r2SCAN+rVV10 run on cubic GeF2 (P213) finished: magnetic moment per atom = 0.0 μB/atom
r2SCAN+rVV10 run on 1T-PdSe2 (P-3m1) finished: magnetic moment per atom = 0.0 μB/atom
DFT (r2SCAN) run on monoclinic ScRe3OsSi2 (P2/m) finished: magnetic moment per atom = 0.0 μB/atom
DFT (r2SCAN) run on NbNi2ZnSb2 (I-42d) finished: magnetic moment per atom = 0.1 μB/atom
DFT (r2SCAN) run on cubic Fe3Co8Be2Si3 (Pm-3m) finished: magnetic moment per atom = 1.0 μB/atom
r2SCAN+U+rVV10 run on orthorhombic MnWI5 (C2221) finished: magnetic moment per atom = 1.1 μB/atom
DFT (r2SCAN) run on MgH(BH4) (I212121) finished: magnetic moment per atom = 0.0 μB/atom
r2SCAN+rVV10 run on Ba2TeCl3 (I4/mmm) finished: magnetic moment per atom = 0.0 μB/atom
DFT (r2SCAN) run on A-type Y2O3 (P-3m1) finished: magnetic moment per atom = 0.0 μB/atom
DFT-PBE run on tetragonal KOsNBr4 (P4/nmm) finished: magnetic moment per atom = 0.0 μB/atom
hybrid DFT (HSE06) run on Li2Cu2O3 (Immm) finished: magnetic moment per atom = 0.0 μB/atom
DFT (r2SCAN) run on Cd3AsAt3 (Amm2) finished: magnetic moment per atom = 0.0 μB/atom
DFT (r2SCAN) run on Ba2Bi2Nb3O12 (I4/mmm) finished: magnetic moment per atom = 0.0 μB/atom
DFT-PBE run on orthorhombic Mn3GeN (Cmcm) finished: magnetic moment per atom = 0.5 μB/atom; vs measured: Mn3GeN (T4 tetragonal, I4/mcm): saturation moment per atom = 0.158 μB (approximate, extrapolated to 0 K and infinite field)
hybrid DFT (HSE06) run on monoclinic TlCa(NO2)3 (Cm) finished: magnetic moment per atom = 0.0 μB/atom
DFT (r2SCAN) run on orthorhombic La2ThPt3Ge3 (Amm2) finished: magnetic moment per atom = 0.0 μB/atom